Computed values

* ordered Rb3.5Na0.5BeO3 in No. 2: DFT (r2SCAN) formation energy -1.66 eV/atom
* C8H28Cl8N4O2Sn in No. 2: r2SCAN+rVV10 formation energy -0.55 eV/atom
* Mn2PdCl8 in C2/m: r2SCAN+U+rVV10 formation energy -1.00 eV/atom
* Ba3U2PuS9 in No. 12: r2SCAN+rVV10 formation energy -2.06 eV/atom
* TlGeSbSe3 in No. 11: r2SCAN+rVV10 formation energy -0.30 eV/atom
* TlCo2PaO6 in No. 63: r2SCAN+U formation energy -1.97 eV/atom
* C28H26Cl6N4Pt in No. 2: r2SCAN+rVV10 formation energy -0.16 eV/atom
* SnCl4·3H2O in P21/c: r2SCAN+rVV10 formation energy -1.16 eV/atom
* BaLa2Ni4Ga2 in No. 12: DFT (r2SCAN) formation energy -0.39 eV/atom
* La3Cu2Zn2As4 in No. 164: DFT (r2SCAN) formation energy -0.95 eV/atom
* MgTi3Pt4 in No. 51: DFT (r2SCAN) formation energy -0.94 eV/atom
* Ca2Sc2Ge2O in No. 139: DFT (r2SCAN) formation energy -1.62 eV/atom
* SrSbSe3 in P212121: r2SCAN+rVV10 formation energy -1.13 eV/atom
* Ba2CaH6 in No. 164: DFT (r2SCAN) formation energy -0.60 eV/atom
* Sc3TlC in No. 221: DFT (r2SCAN) formation energy -0.76 eV/atom
* C11H11FN2OS in P-1: r2SCAN+rVV10 formation energy -0.20 eV/atom
* Ca4Pd5P5 in No. 63: DFT (r2SCAN) formation energy -1.07 eV/atom
* K4AuBrCl2 in No. 10: r2SCAN+rVV10 formation energy -1.67 eV/atom
* strontium iron niobate in No. 123: r2SCAN+U formation energy -2.92 eV/atom
* EuFe4Cm3O12 in Pm: r2SCAN+U formation energy -2.67 eV/atom
* La4RhAsTe2 in No. 10: r2SCAN+rVV10 formation energy -1.54 eV/atom
* La5CoRh in No. 11: DFT (r2SCAN) formation energy -0.24 eV/atom
* Rb2PbCdCl6 in No. 225: r2SCAN+rVV10 formation energy -1.77 eV/atom
* Ag2SbS3 in No. 71: DFT (r2SCAN) formation energy -0.17 eV/atom
* Mg2Ir3Sn in No. 164: DFT (r2SCAN) formation energy -0.43 eV/atom
* BaMgGaGe2 in I-4m2: DFT (r2SCAN) formation energy -0.47 eV/atom
* MgMn4O8 in No. 2: r2SCAN+U formation energy -2.07 eV/atom
* Sc3Mn3Ge2Si in No. 189: DFT (r2SCAN) formation energy -0.70 eV/atom
* Y11Mg9Ag4 in No. 65: DFT (r2SCAN) formation energy -0.18 eV/atom
* La3AgO in No. 63: r2SCAN+rVV10 formation energy -1.32 eV/atom
* Sc3Zr2Fe2 in C2/m: DFT (r2SCAN) formation energy 0.05 eV/atom
* MoFe14Al in Cmmm: DFT (r2SCAN) formation energy 0.00 eV/atom